Computed values

ordered InAs₀.₂₅Sb₀.₇₅ (Amm2, orthorhombic) (fixed Ga₄AsSb₃ cell) was studied in PET-OMAD-S (machine-learned potential), where its lowest zone-centre optic mode frequency (negative when imaginary) equals -39.47 1/cm.
PtNiCo2 (P4mm) was studied in PET-OMat-S (machine-learned potential), where its lowest zone-centre optic mode frequency (negative when imaginary) equals 135.8 1/cm.
Al2AsSb (P-4m2) was studied in PET-OMat-S (machine-learned potential), where its lowest zone-centre optic mode frequency (negative when imaginary) equals 58.31 1/cm.
1T-titanium diselenide (-1.6% biaxial strain parallel to (0001)) was studied in LDA, where its lowest zone-centre optic mode frequency (negative when imaginary) equals 144.4 1/cm.
MnFe2Pd3 (Pmmm) was studied in MACE-MPA-0 (machine-learned potential), where its lowest zone-centre optic mode frequency (negative when imaginary) equals 83.19 1/cm.
Within SevenNet-0 (machine-learned potential), InCu₂LaO₄ (C2/m, monoclinic) (+2% biaxial (001) strain at constant perpendicular cell length) is found to have a lowest zone-centre optic mode frequency (negative when imaginary) of 77.46 1/cm.
ordered ZnSe₀.₅Te₀.₅ (P3m1, trigonal) was studied in PET-MAD-S 1.6 (machine-learned potential), where its lowest zone-centre optic mode frequency (negative when imaginary) equals 50.45 1/cm.
Within PET-OMat-S (machine-learned potential), InB4Sb5 (Cm) is found to have a lowest zone-centre optic mode frequency (negative when imaginary) of 43.27 1/cm.